## monoclinic BaSO3 in P21/m, #11, using the BaSeO3 cell parameters
HSE06+BSE results
ground-state direct-exciton binding energy: 1.167 eV
lowest dipole-allowed exciton energy: 4.769 eV
BSE refractive index at 589 nm: 1.847

## monoclinic WZnO4 in P2/c, #13, -2% [010] uniaxial strain
HSE06+BSE results
ground-state direct-exciton binding energy: 0.431 eV
lowest dipole-allowed exciton energy: 4.147 eV
BSE refractive index at 589 nm: 2.340
experiment: unstrained WZnO4 (P2/c): refractive index = 2.19 (single crystal, at 633 nm)